Simulation summary

Task: estimate the r2SCAN+rVV10 result for the etch step (*Ge)2GeCl2 + Br(g) → (*Ge)GeBrCl2 + *Ge• (Br• breaking the Ge-Ge back bond; once the site has reacted with 1 Cl2) on Ge(100)-(2×1), with one Cl on each dimer atom (1.28 nm² cell) (remark: includes the strain of a crowded layer).
Answer: new germanium–bromine bond length in the product 2.32 Å